Simulation summary

r²SCAN+rVV10 predicts that the removal of one surface atom as Ir(g) on S-covered Ir(100) at a coverage of 0.9 S atoms/nm², starting from the clean surface (A = 1.18 nm² per surface cell) (remark: not checked against measurements; an upper bound) has an energy cost of removal at the easiest site found, with any ligands abstracted from the surface of 8.34 eV.
rev-vdW-DF2//r²SCAN+rVV10 predicts that the removal of one surface atom as Au(g) on Cl-covered Au(100) at a coverage of 3.0 Cl atoms/nm², starting from the clean surface (A = 1.34 nm² per surface cell) (remark: not checked against measurements; an upper bound) has an energy cost of removal at the easiest site found, with any ligands abstracted from the surface of 3.69 eV.
RPBE//r²SCAN+rVV10 predicts that the removal of one surface atom as GeO(g) on Ge(111) whose top Ge atoms each carry one H, after 21.7 O per nm² have adsorbed (A = 1.25 nm² per surface cell) (remark: not checked against measurements; a rebuilt layer, which a real surface needn't reach; an upper bound) has an energy cost of removal at the easiest site found, with any ligands abstracted from the surface of 3.00 eV.
r²SCAN+rVV10 predicts that the removal of one surface atom as Al(g) on S-covered Al(100) at a coverage of 6.3 S atoms/nm², starting from the clean surface (A = 1.27 nm² per surface cell) (remark: not checked against measurements; a rebuilt layer, which a real surface needn't reach; an upper bound) has an energy cost of removal at the easiest site found, with any ligands abstracted from the surface of 4.47 eV.
r²SCAN+rVV10 gives the removal of one surface atom as TiCl4(g) on Cl-substituted anatase TiO2(001), with 5.5 O/nm² of the initially bare surface replaced by 2 Cl per O (A = 1.28 nm² per surface cell) (remark: not checked against measurements; a rebuilt layer, which a real surface needn't reach; an upper bound; the starting surface has a lower form) an energy cost of removal at the easiest site found, with any ligands abstracted from the surface of 0.75 eV.
HSE06//r²SCAN+rVV10 predicts that the removal of one surface atom as SnF4(g) on initially clean rutile SnO2(110) with 4.7 adsorbed HF molecules per nm² (A = 1.29 nm² per surface cell) (remark: not checked against measurements; an upper bound; sensitive to the slab's thickness) has an energy cost of removal at the easiest site found, with any ligands abstracted from the surface of 6.80 eV.
rev-vdW-DF2//r²SCAN+rVV10 gives the removal of one surface atom as YCl3(g) on hydroxylated bixbyite Y2O3(111), with 3.1 bridging OH per nm², after adsorbing 3.1 HCl per nm² (1.94 nm² cell) (remark: not checked against measurements; a rebuilt layer, which a real surface needn't reach; an upper bound) an energy cost of removal at the easiest site found, with any ligands abstracted from the surface of 7.53 eV.
rev-vdW-DF2//r²SCAN+rVV10 gives the removal of one surface atom as NH3(g) on GaN(10-10) (one OH per top Ga, one H per top N) after HCl adsorption of 8.1 nm⁻² (A = 0.99 nm² per surface cell) (remark: not checked against measurements; a rebuilt layer, which a real surface needn't reach; an upper bound) an energy cost of removal at the easiest site found, with any ligands abstracted from the surface of 2.70 eV.
HSE06//r²SCAN+rVV10 gives the removal of one surface atom as H2O(g) on reconstructed NH2-bearing α-cristobalite SiO2(101) carrying 0.6 adsorbed HF per nm² (A = 1.63 nm² per surface cell) (remark: not checked against measurements; an upper bound; the surface is metastable, as it has a lower form) an energy cost of removal at the easiest site found, with any ligands abstracted from the surface of 4.10 eV.
rev-vdW-DF2//r²SCAN+rVV10 gives the removal of one surface atom as H2O(g) on initially bare rutile GeO2(110), after adsorbing 3.7 HBr per nm² (1.07 nm² cell) (remark: not checked against measurements; an upper bound; sensitive to the slab's thickness) an energy cost of removal at the easiest site found, with any ligands abstracted from the surface of 3.02 eV.
rev-vdW-DF2//r²SCAN+rVV10 gives the removal of one surface atom as SiBr4(g) on 4H-SiC(0001) surface with every top-layer Si capped by one H, after 9.2 H per nm² are exchanged for Br (A = 0.98 nm² per surface cell) (remark: not checked against measurements; a rebuilt layer, which a real surface needn't reach; an upper bound; on the hexagonally stacked one of this polytype's two terraces) an energy cost of removal at the easiest site found, with any ligands abstracted from the surface of 4.17 eV.
rev-vdW-DF2//r²SCAN+rVV10 gives the removal of one surface atom as TiCl(g) on rearranged bare-surface C54-TiSi2(001) with 7.7 Cl atoms per nm² adsorbed (A = 1.57 nm² per surface cell) (remark: not checked against measurements; a rebuilt layer, which a real surface needn't reach; an upper bound) an energy cost of removal at the easiest site found, with any ligands abstracted from the surface of 5.65 eV.
RPBE//r²SCAN+rVV10 predicts that the removal of one surface atom as SiBr2(g) on initially bare Si(111), with adatoms and rest atoms (2×2), after adsorbing 7.8 Br per nm² (1.53 nm² cell) (remark: not checked against measurements; a rebuilt layer, which a real surface needn't reach; an upper bound) has an energy cost of removal at the easiest site found, with any ligands abstracted from the surface of 2.17 eV.
r²SCAN+rVV10 gives the removal of one surface atom as HfF4(g) on fluorinated monoclinic HfO2(001), with 7.6 bridging F per nm², after adsorbing 5.7 HF per nm² (1.05 nm² cell) (remark: not checked against measurements; a rebuilt layer, which a real surface needn't reach; an upper bound; the starting surface has a lower form) an energy cost of removal at the easiest site found, with any ligands abstracted from the surface of 4.87 eV.
r²SCAN+rVV10 predicts that the removal of one surface atom as LaF3(g) on initially bare hexagonal La2O3(0001), after adsorbing 11.6 HF per nm² (1.20 nm² cell) (remark: not checked against measurements; a rebuilt layer, which a real surface needn't reach; an upper bound) has an energy cost of removal at the easiest site found, with any ligands abstracted from the surface of 4.34 eV.
HSE06//r²SCAN+rVV10 predicts that the removal of one surface atom as CH2(g) on diamond(100)-(2×1), with one H on each dimer atom, after adsorbing 2.0 HCl per nm² (1.01 nm² cell) (remark: not checked against measurements; a rebuilt layer, which a real surface needn't reach; an upper bound) has an energy cost of removal at the easiest site found, with any ligands abstracted from the surface of 6.16 eV.
rev-vdW-DF2//r²SCAN+rVV10 gives the removal of one surface atom as InBr3(g) on initially bare InP(110), after adsorbing 8.2 Br per nm² (1.47 nm² cell) (remark: not checked against measurements; a rebuilt layer, which a real surface needn't reach; an upper bound) an energy cost of removal at the easiest site found, with any ligands abstracted from the surface of 3.13 eV.
rev-vdW-DF2//r²SCAN+rVV10 predicts that the removal of one surface atom as Rh(g) on N-covered Rh(100) at a coverage of 0.9 N atoms/nm², starting from the clean surface (A = 1.15 nm² per surface cell) (remark: not checked against measurements; an upper bound) has an energy cost of removal at the easiest site found, with any ligands abstracted from the surface of 6.68 eV.
r²SCAN+rVV10 predicts that the removal of one surface atom as TaF(g) on initially bare cubic TaN(100), after adsorbing 2.6 F per nm² (0.77 nm² cell) (remark: not checked against measurements; an upper bound; r2SCAN+rVV10's magnetism here may be an artefact; the starting surface has a lower form) has an energy cost of removal at the easiest site found, with any ligands abstracted from the surface of 8.45 eV.
rev-vdW-DF2//r²SCAN+rVV10 predicts that the removal of one surface atom as GeF4(g) on HF/Si0.5Ge0.5(100)-p(2×2) (buckled dimers) at 6.5 HF nm⁻², from the clean surface (A = 1.23 nm² per surface cell) (remark: not checked against measurements; a rebuilt layer, which a real surface needn't reach; an upper bound; one random arrangement of the alloy) has an energy cost of removal at the easiest site found, with any ligands abstracted from the surface of 6.73 eV.
r²SCAN+rVV10 predicts that the removal of one surface atom as NbO2(g) on O-covered Nb(110) at a coverage of 9.8 O atoms/nm², starting from the clean surface (A = 0.92 nm² per surface cell) (remark: not checked against measurements; an upper bound) has an energy cost of removal at the easiest site found, with any ligands abstracted from the surface of 7.76 eV.
RPBE//r²SCAN+rVV10 predicts that the removal of one surface atom as Ru(g) on Br-covered Ru(10-10) at a coverage of 2.2 Br atoms/nm², starting from the clean surface (A = 0.92 nm² per surface cell) (remark: not checked against measurements; an upper bound; its electronic state is in doubt; r2SCAN+rVV10's magnetism here may be an artefact) has an energy cost of removal at the easiest site found, with any ligands abstracted from the surface of 7.13 eV.
HSE06//r²SCAN+rVV10 gives the removal of one surface atom as AlF3(g) on initially bare α-Al2O3(0001), after replacing 7.3 O per nm² by 2 F each (1.37 nm² cell) (remark: not checked against measurements; a rebuilt layer, which a real surface needn't reach; an upper bound) an energy cost of removal at the easiest site found, with any ligands abstracted from the surface of 2.29 eV.
HSE06//r²SCAN+rVV10 gives the removal of one surface atom as H2O(g) on Cu2O(111) (initially clean) + 4.8 HBr(ads) per nm² (A = 1.24 nm² per surface cell) (remark: not checked against measurements; a rebuilt layer, which a real surface needn't reach; an upper bound) an energy cost of removal at the easiest site found, with any ligands abstracted from the surface of 0.46 eV.